Calculations on a C atom (in C4H10AlO; bonded to 3 H and Al) of the adsorbed product of the step O-H* + AlMe2(OiPr) → O-AlMe(OiPr)* + CH4 on a-HfO2 (6.7 OH/nm²) (adsorption density 0.84 nm⁻²) with PBEsol ΔSCF on r2SCAN+rVV10 geometries (remark: its lab check passed, but had no case like this; one small patch, and a learned potential made the glass; the product may have lower forms) yield a C 1s core-level binding energy (CLBE, from the surface's pre-adsorption vacuum level, aligned to one measured peak) of 288.24 eV.